Computed values

1T-NbTe2 (P-3m1), ε_biax = +3% in the (0001) plane; PBE+D3(BJ); lowest optical phonon at the zone centre (negative if imaginary): 111.4 cm⁻¹
hexagonal AlNbC2 (P-6); PET-OMat-S (machine-learned potential); lowest optical phonon at the zone centre (negative if imaginary): 25.42 cm⁻¹
tetragonal HfGeO4 (P-4m2); DFT-PBE (remark: doubtful); lowest optical phonon at the zone centre (negative if imaginary): -47.25 cm⁻¹; mean electronic relative permittivity: 5.878; long-wavelength refractive index (mean over directions): 2.425
trigonal ordered Ga0.5In0.5N (P3m1); DFT (LDA); lowest optical phonon at the zone centre (negative if imaginary): 66.03 cm⁻¹
Al2PSb (R3m); AM05; lowest optical phonon at the zone centre (negative if imaginary): 71.84 cm⁻¹
SnGe3O8 (Cmmm), -4.5% uniaxial strain along [001], other dimensions held; DFT-PBE; lowest optical phonon at the zone centre (negative if imaginary): 100.2 cm⁻¹; mean electronic relative permittivity: 4.298; long-wavelength refractive index (mean over directions): 2.073
trigonal ordered AlSe0.75S0.25 (P3m1), ε_biax = +1.5% in the (0001) plane; PBE+D3(BJ); lowest optical phonon at the zone centre (negative if imaginary): 24.46 cm⁻¹; mean electronic relative permittivity: 6.533
hexagonal YPbPI2 (P-6m2); rVV10; lowest optical phonon at the zone centre (negative if imaginary): -94.18 cm⁻¹
1T-HfSe2 (P-3m1); PBE+D3(BJ); lowest optical phonon at the zone centre (negative if imaginary): 98.25 cm⁻¹
cubic CaTi2GeO6 (Fm-3m), P = 6 GPa; DFT-PBEsol; lowest optical phonon at the zone centre (negative if imaginary): -243.0 cm⁻¹
tetragonal NiCu2Hg (P4/mmm); MACE-MPA-0 (machine-learned potential); lowest optical phonon at the zone centre (negative if imaginary): 94.45 cm⁻¹
MoPt (P4/mmm); DFT (LDA); lowest optical phonon at the zone centre (negative if imaginary): 138.6 cm⁻¹